Simulation summary

Within r²SCAN molecular dynamics, the recoil ejection of Br from the surface of a-HfO2 carrying 6.7 OH nm⁻², 0.8 nm⁻² of which were then replaced by Br (kick along the outward normal to the Br atom, which has 1 Br-Hf bond to the surface and is outermost, 1.19 nm² cell at 0 K, one trajectory after a recoil of 5.808 eV) (remark: a learned potential made the glass) is found to have a ΔPE at 14.8 fs of 0.51 eV, a ΔPE at 28.3 fs of 1.18 eV, a ΔPE at 44.8 fs of 1.91 eV, a ΔPE at 61.3 fs of 2.48 eV and a ΔPE at 79.3 fs of 2.95 eV.
The recoil ejection of SiBr from the surface of HBr-modified Si(100) (1.7 HBr nm⁻² added to the bare p(2×2) buckled-dimer surface) (kick along the outward normal to the group SiBr as a whole, which has 3 Si-Si bonds to the surface and whose Si lies 2.08 Å below the highest atom, 1.18 nm² cell at 0 K, one trajectory after a recoil of 18.89 eV) was studied in r²SCAN molecular dynamics, where its ΔPE at 72.46 fs equals 8.19 eV, its ΔPE at 84.42 fs equals 8.91 eV, its ΔPE at 96.98 fs equals 9.47 eV, its ΔPE at 110.08 fs equals 9.80 eV and its ΔPE at 123.28 fs equals 9.89 eV.